## CH3CHOH* → CH3COH* + H* on Rh(111)
RPBE//rev-vdW-DF2 results
remark: not checked against measurements
reaction energy with each species adsorbed separately: -0.41 eV

## H-capped silicon (100)-(2×1) surface, one H on each atom of the dimers, reaction EtOH → OEt* + H* (by O-H scission, opening one of the surface's Si-Si bonds; EtOH = ethanol), 1.18 nm² periodic slab model
ωB97M-V//r²SCAN+rVV10 results
remark: not checked against measurements
energy of the adsorbed products relative to the separated reactants: -1.02 eV

## Cu(111)-mediated conversion of the BOC(CH3)(CHC(CH3)(O)) adsorbate to acetylacetonate and B adspecies, acac: acetylacetonate
rev-vdW-DF2 results
remark: not checked against measurements
reaction energy with each species adsorbed separately: 1.75 eV

## Co(cyclo-C(CHCH3)CHCHCHCH)* → Co* + cyclo-C(CHCH3)CHCHCHCH* on Co(0001)
RPBE//rev-vdW-DF2 results
remark: this method puts whole depositions too far uphill
reaction energy with each species adsorbed separately: -0.04 eV

## AlH2F* → AlHF* + H* on W(110)
RPBE//rev-vdW-DF2 results
remark: this method puts whole depositions too far uphill
reaction energy with each species adsorbed separately: -0.17 eV

## BHF2* → BHF* + F* on Mo(321)
r²SCAN+rVV10//rev-vdW-DF2 results
remark: not checked against measurements
reaction energy with each species adsorbed separately: -1.14 eV

## dried amorphous SiO2, with strained, exposed Si and 1.4 free OH per nm², reaction SiHCl3 → SiHCl2* + Cl* (opening one of the surface's Si-O bonds), 1.45 nm² cell
HSE06-D3(BJ)//r²SCAN+rVV10 results
remark: not checked against measurements; one patch of a glass that a learned potential made; the slab has a lower form
reaction energy from the separated reactants to the adsorbed products, with the surface annealed: -1.49 eV

## bare ruthenium(0001), reaction [C5H14NSi]* + AlCl3 → Cl* + [C5H14NSi]AlCl2* at a full inhibitor layer of (dimethylamino)trimethylsilane (bound by SiMe3(NMe2) → SiC5H14N* + ½ H2; 1.9 per nm²), 1.57 nm² periodic slab model
r²SCAN+rVV10 results
remark: not checked against measurements; other bonds change too
energy of the adsorbed products relative to the separated reactants: -1.83 eV

## Langmuir–Hinshelwood step SiI* + H* → HI* + Si* on Si-terminated NiSi2(111)
r²SCAN+rVV10//rev-vdW-DF2 results
remark: not checked against measurements
reaction energy with each species adsorbed separately: 1.20 eV

## hydroxylated monoclinic HfO2(-111), with 2.3 terminal OH and 2.3 bridging OH per nm², reaction O-HfCl3* + OH → O-HfCl2(OH)* + Cl (ligand's substitution by a radical; following O-H* + HfCl4 → O-HfCl3* + HCl; the grafted Hf is bonded to two O and one OH of the surface), 1.31 nm² cell
HSE06-D3(BJ)//r²SCAN+rVV10 results
remark: not checked against measurements
energy change on going from the separated reactants to the separated products: -0.75 eV

## reaction dmap* → CH3N(CH2)CH2CH(CH3)O* + H* on Ni(111), dmap: 1-dimethylamino-2-propoxide
r²SCAN+rVV10//rev-vdW-DF2 results
remark: not checked against measurements
reaction energy with each species adsorbed separately: 0.11 eV

## amorphous Si3N4 with 4.3 NH2 and 4.3 NH per nm², reaction [C5H7O2]* + MoOF4 → F* + [C5H7O2]MoOF3 at a full inhibitor layer of acetylacetone (enol) (bound by Hacac + NH2* → C5H7O2* + NH3; 3.4 per nm²), less one molecule per cell,, 1.16 nm² cell
rev-vdW-DF2//r²SCAN+rVV10 results
remark: not checked against measurements; its edge-sharing tetrahedra may be unusually reactive; one patch of a glass that a learned potential made; the slab has a lower form
energy of the adsorbed products relative to the separated reactants: -0.39 eV
ΔEr for non-interacting reactants going to non-interacting products: -0.71 eV